First-principles data

Q: What does HSE06 give for Se₄TaTl₃ (#217)?
A: The theoretical smallest direct band-gap energy Eg,dir is 2.91 eV.

Q: What does HSE06 give for AlCuSe₄Sn (#82)?
A: The theoretical smallest direct band-gap energy Eg,dir is 1.24 eV and the theoretical electronic band gap Eg with SOC included is 1.15 eV.
Experimentally, AlCuSe4Sn (tetragonal) has a band gap of 1.9 eV.

Task: estimate the HSE06 result for CuAlP2S6 (P21/c).
Answer: theoretical smallest direct band-gap energy Eg,dir 3.48 eV

Task: estimate the HSE06 result for In₅Se₇Tl (#11).
Answer: theoretical smallest direct band-gap energy Eg,dir 0.76 eV and theoretical electronic band gap Eg with SOC included 0.74 eV

Q: What does r2SCAN+U give for Al₂O₅Ti (#36)?
A: The theoretical smallest direct band-gap energy Eg,dir is 3.95 eV.

Q: What does HSE06 give for InPF6 (R-3m)?
A: The theoretical smallest direct band-gap energy Eg,dir is 6.01 eV.

Q: What does r2SCANh give for InLuO₃ (#185)?
A: The theoretical smallest direct band-gap energy Eg,dir is 3.31 eV, the theoretical electronic band gap Eg with SOC included is 3.13 eV, the ρ_calc is 8.34 g/cc and the decomposition energy ΔEd (compound minus competing phases) is 30 meV/atom.
When it is measured, the density is 8.3 g/cm³.

Q: What does HSE06 give for LaMoO₅ (#14)?
A: The theoretical smallest direct band-gap energy Eg,dir is 3.81 eV and the theoretical electronic band gap Eg with SOC included is 3.73 eV.